C on B's site next to a vacancy of N in h-BN in P63/mmc (at the measured lattice, charge +1, spin 1/2, about C2v symmetry, nucleus: B with 2 N at 1.42 to 1.47 Å, 2.66 Å from the atom with the most spin, mean of 2 alike) was studied in DD-PBE0 on HSE06 geometries, where its ¹¹B Fermi contact term A<sub>iso</sub> equals 110 MHz, its ¹¹B anisotropic hyperfine constant b (A∥ = a + 2b) equals 8.33 MHz, its e²qQ/h for ¹¹B equals 3.51 MHz and its atomic spin population (Voronoi partitioning) equals 0.131 electrons.